F interstitial in low-density amorphous InGaZnO4 (4.75 g/cm³), charge -1, as a fluoride ion, with F bonded to Zn at 1.95 Å, In at 2.25 Å by r2SCAN meta-GGA (remark: a learned potential made the glass) → harmonic wavenumber of the highest localised defect vibration (host immobilised) 376 1/cm, QTAIM charge of that F atom -0.78 e